MEAM (force field) gives monoclinic Co₄Fe in C2/m ([100] axis strained uniaxially by +1%) an energy relative to the unstrained cell of 0.999 meV/atom and a uniaxial stress, positive in tension of 2.800 GPa. PET-MAD-S 1.6 (machine-learned potential) gives rock-salt AgCl in Fm-3m (-1.5% uniaxial strain along [001]) an energy relative to the unstrained cell of 0.508 meV/atom and a uniaxial stress, positive in tension of -0.572 GPa. MACE-MPA-0 (machine-learned potential) gives rhombohedral GeS in R3m (-4.5% biaxial (0001) strain at constant perpendicular cell length) an energy relative to the unstrained cell of 34.68 meV/atom and a mean in-plane stress, positive in tension of -6.301 GPa. rigid-ion Morse (force field) predicts that monoclinic GeSi₃O₈ in C2/m ((100) in-plane biaxial strain of +1.5%) has an energy relative to the unstrained cell of 6.962 meV/atom and a mean in-plane stress, positive in tension of 8.529 GPa. PBE gives Sr2TiSnO6 in Fm-3m (-0.8% uniaxial strain along [110]) an energy relative to the unstrained cell of 0.643 meV/atom and a uniaxial stress, positive in tension of -1.849 GPa. r²SCAN predicts that RbLaTa2O7 in P4/mmm (+2% biaxial strain in the (110) plane) has an energy relative to the unstrained cell of 5.488 meV/atom and a mean in-plane stress, positive in tension of 3.015 GPa. PET-OMat-S (machine-learned potential) predicts that trigonal MoSiC₂ in P3m1 ([0001] axis strained uniaxially by +1.5%) has an energy relative to the unstrained cell of 2.537 meV/atom and a uniaxial stress, positive in tension of 4.206 GPa. MACE-MPA-0 (machine-learned potential) gives tetragonal PbSn₃Se₂Te₂ in I4/mmm ((001) in-plane biaxial strain of -1.5%) an energy relative to the unstrained cell of 4.905 meV/atom and a mean in-plane stress, positive in tension of -1.764 GPa. PET-OMat-S (machine-learned potential) gives tetragonal VHf₃CN₃ in I4mm (+1% biaxial (001) strain at constant perpendicular cell length) an energy relative to the unstrained cell of 4.308 meV/atom and a mean in-plane stress, positive in tension of 5.913 GPa. r²SCAN gives GeBiSbTe4 in C2/m (+1% biaxial strain in the (010) plane, other dimensions held) an energy relative to the unstrained cell of 2.031 meV/atom and a mean in-plane stress, positive in tension of 1.043 GPa. PET-MAD-S 1.6 (machine-learned potential) predicts that V2H in C2/m (-3% biaxial strain in the (001) plane) has an energy relative to the unstrained cell of 12.31 meV/atom and a mean in-plane stress, positive in tension of -7.202 GPa. PBEsol gives MgZnO2 in Pmc21 (+2% uniaxial strain along [100], other dimensions held) an energy relative to the unstrained cell of 2.900 meV/atom and a uniaxial stress, positive in tension of 3.885 GPa. PET-OMAD-S (machine-learned potential) predicts that tetragonal TiSnPb₂O₆ in P4mm ([100] axis strained uniaxially by -1%) has an energy relative to the unstrained cell of 0.793 meV/atom and a uniaxial stress, positive in tension of -1.929 GPa. LDA predicts that monoclinic Cr₂Rb₂O₇ in C2/c (+3% strain along the [010] axis, no transverse cell relaxation) has an energy relative to the unstrained cell of 1.379 meV/atom and a uniaxial stress, positive in tension of 1.220 GPa. PET-OMat-S (machine-learned potential) gives an atomically thin sheet of W₂SeTe₃ (in-plane uniaxial ε = +0.75%, ⊥ shortest lattice translation) an energy relative to the unstrained cell of 0.500 meV/atom and a uniaxial stress, positive in tension of 0.601 N/m. PET-OMat-S (machine-learned potential) gives tetragonal Bi₂ZnO₆ in P4₂/mnm ((001) in-plane biaxial strain of +1%) an energy relative to the unstrained cell of 1.404 meV/atom and a mean in-plane stress, positive in tension of 1.652 GPa. PBE gives rhombohedral HgCdAsI in R3m ((112̄0) in-plane biaxial strain of +0.75%) an energy relative to the unstrained cell of 0.193 meV/atom and a mean in-plane stress, positive in tension of 0.186 GPa. SevenNet-l3i5 (machine-learned potential) predicts that monoclinic Al₂GaInN₄ in Cm ([010] axis strained uniaxially by -2.4%) has an energy relative to the unstrained cell of 5.352 meV/atom and a uniaxial stress, positive in tension of -5.937 GPa. PET-OMAD-S (machine-learned potential) predicts that monoclinic Sn₄CuAu₃ in C2/m ((001) in-plane biaxial strain of -1%) has an energy relative to the unstrained cell of 1.324 meV/atom and a mean in-plane stress, positive in tension of -1.034 GPa. PBE+D3(BJ) gives monoclinic GaCuBr₄ in C2/m ([010] axis strained uniaxially by +0.5%) an energy relative to the unstrained cell of 0.209 meV/atom. PET-OMat-S (machine-learned potential) predicts that NaCaAsO4 in Pnma (+1.5% biaxial strain in the (001) plane) has an energy relative to the unstrained cell of 2.335 meV/atom and a mean in-plane stress, positive in tension of 1.625 GPa. PET-OMAD-S (machine-learned potential) gives In2Ga3AlP6 in Cm (-1.5% uniaxial strain along [010]) an energy relative to the unstrained cell of 1.647 meV/atom and a uniaxial stress, positive in tension of -1.595 GPa. PBE predicts that PbZrO3 in Amm2 (+3.38% shear strain between [001] and [010]) has an energy relative to the unstrained cell of 1.422 meV/atom and a shear stress of 0.898 GPa. PBE gives SnGe in P63mc (-0.8% uniaxial strain along [11-20]) an energy relative to the unstrained cell of 0.425 meV/atom and a uniaxial stress, positive in tension of -0.608 GPa. MACE-MPA-0 (machine-learned potential) predicts that tetragonal Ni₆CoMn in P4/mmm (+4.5% biaxial (001) strain at constant perpendicular cell length) has an energy relative to the unstrained cell of 53.30 meV/atom and a mean in-plane stress, positive in tension of 14.93 GPa. PBE gives triclinic SnGeSi₂O₈ in P1 ((001) in-plane biaxial strain of -1.5%) an energy relative to the unstrained cell of 2.021 meV/atom and a mean in-plane stress, positive in tension of -0.954 GPa. SevenNet-0 (machine-learned potential) gives trigonal CrMoW₂N₄ in P3̄m1 ([0001] axis strained uniaxially by -3%) an energy relative to the unstrained cell of 15.02 meV/atom and a uniaxial stress, positive in tension of -14.58 GPa. GFN1-xTB (tight binding) gives tetragonal GeSi₅N₈ in I4̄ ((110) in-plane biaxial strain of +2%) an energy relative to the unstrained cell of 9.887 meV/atom and a mean in-plane stress, positive in tension of 7.271 GPa. PBEsol gives rhombohedral AlGa₂In₂As₅ in R3m (+1% strain along the [112̄0] axis, no transverse cell relaxation) an energy relative to the unstrained cell of 0.780 meV/atom and a uniaxial stress, positive in tension of 1.085 GPa. PET-OMAD-S (machine-learned potential) predicts that rhombohedral Ge₃Si₃N₈ in R3̄m (+2.4% strain along the [0001] axis, no transverse cell relaxation) has an energy relative to the unstrained cell of 9.820 meV/atom and a uniaxial stress, positive in tension of 14.19 GPa. GFN1-xTB (tight binding) gives monoclinic AlGa₂PAs₂ in Cm (+2% biaxial (001) strain at constant perpendicular cell length) an energy relative to the unstrained cell of 7.550 meV/atom and a mean in-plane stress, positive in tension of 2.577 GPa. LDA predicts that BN in P-6m2 (+3% biaxial strain in the (0001) plane) has an energy relative to the unstrained cell of 50.81 meV/atom and a mean in-plane stress, positive in tension of 30.25 GPa.